Calculated properties

According to ωB97M-V//r²SCAN+rVV10 with a CCSD(T) cluster correction, the etch step (*O)3Si(OH) + HF(g) + NH3(g) → (*O)3SiF + H2O(g) + NH3(g) (HF replacing OH, with NH3 as the proton's relay) on OH-covered amorphous SiO2 (4.1 nm⁻²) (at a site where one Si atom starts bonded to O at 1.60, O at 1.63, O at 1.64, O at 1.64 Å, 1.45 nm² cell) (remark: not checked against measurements; a proton is already shared or passed in the adsorbed state; one patch of a glass that a learned potential made; one site of one small amorphous model; the surface is metastable, as it has a lower form) has a coadsorption energy of the two molecules before reaction (negative = bound) of -1.55 eV.